{"formula": "Mg2ZnO3", "sg": "C2/m", "xc": "GGA-PBEsol", "mean Mg–neighbor distance (6 nearest neighbors) [angstrom]": 2.107}